First-principles data

| formula | system | functional | remark | result |
|---|---|---|---|---|
| the reaction CNH* → NH* + C* on Co/Si-terminated CoSi(100) | - | harmonic transition-state theory on RPBE//rev-vdW-DF2 | - | log10 of the forward rate constant in s⁻¹ at 200 °C -12.6; log10 of the forward rate constant in s⁻¹ at 300 °C -8.6; log10 of the forward rate constant in s⁻¹ at 400 °C -5.7 |
| clean TiN(100) surface | bis(tert-butylimido)bis(dimethylamido)molybdenum adsorbed, lateral cell area: 1.78 nm² | transition-state theory on rev-vdW-DF2//r2SCAN+rVV10 | not checked against measurements | Arrhenius desorption activation energy of the intact molecule at 250 °C 3.43 eV; log10[k_des,mol (s⁻¹)] at 150 °C -16.2; log10[k_des,mol (s⁻¹)] at 250 °C -8.3; log10[k_des,mol (s⁻¹)] at 350 °C -3.0; log10[k_des,mol (s⁻¹)] at 450 °C 0.8 |